compound  functional  remark  standard deviation over sites of the transition level (+1/-1) [eV]
Cl on O's site in amorphous InGaZnO4 of low density (5.24 g/cm³)  HSE06 (relaxed in HSE06)  a learned potential made the glass; not checked against measurements; some of its traps are shallow in r2SCAN, and may ionise in a larger cell  0.22